DFT results

RPBE + dilute-defect thermodynamics run on hafnium disilicide (HfSi2) in Cmcm, No. 63, vacant Si site, site symmetry m2m, multiplicity 4, lowest of such forms found (remark: the same calculation in r2SCAN missed its lab check on diffusion in compounds) finished: effective defect formation energy E_f,eff from the local Arrhenius slope of concentration at 300 °C, stoichiometric compound = 0.57 eV, Arrhenius formation energy at 300 °C in Hf-rich material (0.2 at.% excess Hf) = 0.00 eV, Arrhenius formation energy at 300 °C in Si-rich material (0.2 at.% excess Si) = 0.85 eV
r²SCAN + dilute-defect thermodynamics run on tantalum trialuminide (Al3Ta) in I4/mmm, No. 139, native Ta interstitial, D0_22-ordered tetragonal phase, Ta interstitial sharing an Al site with the Al atom, Ta-Al axis ≈ ⟨001⟩ (remark: not checked against measurements) finished: effective defect formation energy E_f,eff from the local Arrhenius slope of concentration at 300 °C, stoichiometric compound = 7.23 eV, Arrhenius formation energy at 300 °C in Al-rich material (0.2 at.% excess Al) = 8.64 eV, Arrhenius formation energy at 300 °C in Ta-rich material (0.2 at.% excess Ta) = 6.18 eV
r²SCAN + dilute-defect thermodynamics run on cobalt monosilicide (CoSi) in P2_13, No. 198, vacant Si site (remark: this method missed its lab check on diffusion in compounds) finished: effective defect formation energy E_f,eff from the local Arrhenius slope of concentration at 300 °C, stoichiometric compound = 1.37 eV, Arrhenius formation energy at 300 °C in Co-rich material (0.2 at.% excess Co) = 0.82 eV, Arrhenius formation energy at 300 °C in Si-rich material (0.2 at.% excess Si) = 2.47 eV
RPBE + dilute-defect thermodynamics run on PdAl in P2_13, No. 198, native Pd interstitial, lowest-energy non-dumbbell interstitial found, in an open site (remark: not checked against measurements) finished: effective defect formation energy E_f,eff from the local Arrhenius slope of concentration at 300 °C, stoichiometric compound = 3.10 eV, Arrhenius formation energy at 300 °C in Al-rich material (0.2 at.% excess Al) = 3.82 eV, Arrhenius formation energy at 300 °C in Pd-rich material (0.2 at.% excess Pd) = 2.38 eV